According to r2SCAN+rVV10, SiHCl3 on GaN(0001) with the top Ga atoms 75% OH- and 25% H2O-covered (coverage 0.95 per nm², intact) (remark: the slab has an unscreened polarization field; the surface is metastable, as it has a lower form; at best metastable, as a reacted form is lower in r2SCAN+rVV10) has a shortest hydrogen bond donated by surface O-H groups, H···Cl distance of 2.56 Å, a largest change in Si-Cl bond length on adsorption of 0.014 Å and a largest change in Si-H bond length on adsorption of -0.004 Å.
At the r2SCAN+rVV10 level, SiH(NMe2)3 adsorbed on Si0.5Ge0.5(100), with OH on each dimer's Si and H on its Ge, on alternate sides of the row (coverage 0.82 per nm², intact) (remark: one random arrangement of the alloy) shows a shortest hydrogen bond donated by surface O-H groups, H···N distance of 1.75 Å, a largest change in Si-N bond length on adsorption of 0.025 Å, a largest change in C-N bond length on adsorption of 0.017 Å and a largest change in Si-H bond length on adsorption of 0.012 Å.
According to r2SCAN+rVV10, acetic acid adsorbed on amorphous Si3N4 with 4.3 F and 4.3 NH per nm² (coverage 0.86 per nm², intact) (remark: one small patch, and a learned potential made the glass; the surface is metastable, as it has a lower form; at best metastable, as a reacted form is lower in r2SCAN+rVV10) has a shortest donor-H-to-acceptor distance in O-H···N hydrogen bonds from the adsorbate of 1.96 Å, a largest change in C-O bond length on adsorption of -0.029 Å, a largest change in O-H bond length on adsorption of 0.020 Å and a largest change in C-H bond length on adsorption of 0.008 Å.
According to r2SCAN+rVV10, HBr on zinc-blende ZnS(110) covered by one H2S per top-layer Zn, one third dissociated to SH + H (coverage 0.82 per nm², intact) (remark: at best metastable, as a reacted form is lower in r2SCAN+rVV10) has a shortest donor-H-to-acceptor distance in Br-H···S hydrogen bonds from the adsorbate of 1.98 Å and a largest change in Br-H bond length on adsorption of 0.091 Å.
According to r2SCAN+rVV10, SiMe3(NMe2) adsorbed on Ge(100)-(2×1), with one SH and one H on each dimer, and every SH on the same side of the row (coverage 0.78 per nm², intact) (remark: at best metastable, as a reacted form is lower in r2SCAN+rVV10) has a shortest hydrogen bond donated by surface S-H groups, H···N distance of 1.72 Å, a largest change in Si-N bond length on adsorption of 0.033 Å, a largest change in C-N bond length on adsorption of 0.013 Å and a largest change in Si-C bond length on adsorption of -0.011 Å.